DFT results

At the DFT (r2SCAN) level, (30-32)[1-210] symmetric tilt grain boundary in hcp Re (remark: not checked against measurements) shows a work of decohesion to relaxed, pristine free surfaces of 5.68 J m-2 and an energy per unit area to cleave the defect-free crystal along the boundary planes of 6.98 J m-2.

At the DFT (r2SCAN) level, the Σ21(541)[-111] STGB in fcc Au (remark: not checked against measurements; may depend on the cell's size) shows a work of decohesion to relaxed, pristine free surfaces of 1.76 J m-2.

According to DFT (r2SCAN), the Σ77 (8-23)[11-2] symmetric tilt grain boundary in fcc Al (remark: not checked against measurements) has a work of decohesion to relaxed, pristine free surfaces of 1.67 J m-2 and an energy per unit area to cleave the defect-free crystal along the boundary planes of 2.25 J m-2.

At the DFT (r2SCAN) level, a Σ = 25 [11-2] symmetrical tilt boundary with a (534) boundary plane in b.c.c. tantalum (remark: not checked against measurements) shows a work of decohesion to relaxed, pristine free surfaces of 4.56 J m-2 and an energy per unit area to cleave the defect-free crystal along the boundary planes of 5.84 J m-2.